First-principles data

When Ca on Hf's site next to Sn on Hf's site in monoclinic HfO2 (P21/c) (charge -1, spin 1/2, about C1 symmetry, nucleus: Hf with 7 O at 2.03 to 2.28 Å, 3.84 Å from the atom with the most spin) is calculated with HSE06 (remark: this charge is never the stable one), the spin density integrated over the atom's Voronoi cell is 0.001 electrons and the p-orbital spin population in the atom's PAW sphere is 0.001 electrons.